SrLaCuAlO5 (Pbcm) by DFT-r2SCAN -> energy separation to the next valence band of the same spin 0.48 eV
MnHfBr6 (P-31c) by r2SCAN+U+rVV10 -> energy separation to the next valence band of the same spin 0.00 eV
Tl2MnHf2Se6 (C2/m) by r2SCAN+rVV10 -> energy separation to the next valence band of the same spin 0.13 eV
MnGaPa2O8 (C2/m) by DFT-r2SCAN -> energy separation to the next valence band of the same spin 0.00 eV
cubic Y<sub>2</sub>MnSe<sub>4</sub> (Fd-3m) by r2SCAN+rVV10 -> energy separation to the next valence band of the same spin 0.00 eV
monoclinic Cs<sub>2</sub>TaBr<sub>4</sub>F<sub>2</sub> (C2/m) by r2SCAN+rVV10 -> energy separation to the next valence band of the same spin 2.16 eV
EuIr2P2 (P3221) by DFT-r2SCAN -> energy separation to the next valence band of the same spin 0.00 eV
CuMgGe2O6 (C2/c) by DFT-r2SCAN -> energy separation to the next valence band of the same spin 0.54 eV
Ruddlesden–Popper SrTb<sub>2</sub>Fe<sub>2</sub>O<sub>7</sub> by r2SCAN+U -> energy separation to the next valence band of the same spin 0.00 eV
monoclinic LiUCl<sub>6</sub> (C2) by r2SCAN+rVV10 -> energy separation to the next valence band of the same spin 0.85 eV, separation of the valence-band edges of the two spin channels 0.90 eV
tetragonal BaPbCu<sub>2</sub>F<sub>8</sub> (I422) by DFT-r2SCAN -> energy separation to the next valence band of the same spin 0.00 eV
orthorhombic K<sub>2</sub>NiCl<sub>3</sub>F (Immm) by r2SCAN+U -> energy separation to the next valence band of the same spin 0.03 eV
rhombohedral Mg<sub>3</sub>MnCl<sub>8</sub> (R-3m) by r2SCAN+U+rVV10 -> energy separation to the next valence band of the same spin 0.19 eV
orthorhombic LiLa<sub>4</sub>CoO<sub>8</sub> (Cmmm) by r2SCAN+U -> energy separation to the next valence band of the same spin 0.01 eV
orthorhombic Sr<sub>2</sub>Fe<sub>2</sub>O<sub>5</sub> (Pbam) by r2SCAN+U -> energy separation to the next valence band of the same spin 0.00 eV
triclinic C<sub>12</sub>H<sub>8</sub>Cl<sub>2</sub>FeO<sub>4</sub>S<sub>8</sub> (P-1) by r2SCAN+rVV10 -> energy separation to the next valence band of the same spin 0.67 eV
Cu3Sb(PO4)4 (Pm) by DFT-r2SCAN -> energy separation to the next valence band of the same spin 0.47 eV
triclinic Rb<sub>2</sub>AuBr<sub>2</sub>Cl<sub>2</sub> (P-1) by r2SCAN+rVV10 -> energy separation to the next valence band of the same spin 1.21 eV
C12H24MnN10O8 (P-1) by r2SCAN+rVV10 -> energy separation to the next valence band of the same spin 0.28 eV, separation of the valence-band edges of the two spin channels 1.54 eV
GdInSe2 (R-3m) by r2SCAN+rVV10 -> energy separation to the next valence band of the same spin 1.51 eV
monoclinic TlNpSe<sub>2</sub>Cl (P2<sub>1</sub>/m) by r2SCAN+rVV10 -> energy separation to the next valence band of the same spin 0.00 eV
monoclinic Cu<sub>2</sub>PdF<sub>8</sub> (C2/m) by r2SCAN+rVV10 -> energy separation to the next valence band of the same spin 0.00 eV
monoclinic MnCrO<sub>4</sub> (C2/m) by r2SCAN+U -> energy separation to the next valence band of the same spin 0.07 eV
La2MgCrO6 (P-1) by r2SCAN+U -> energy separation to the next valence band of the same spin 0.00 eV